Computed values

Sc4InN5 in Immm, +1.2% uniaxial strain along [001] by PET-MAD-S 1.6 (machine-learned potential) => E(ε) − E(0) 1.830 meV/atom, uniaxial tensile stress (negative in compression) 4.129 GPa
TiNi15Al4 in P4/mmm, +1.5% biaxial strain in the (110) plane by EAM (force field) => E(ε) − E(0) 3.387 meV/atom, mean in-plane stress σ∥ (positive = tensile) 2.865 GPa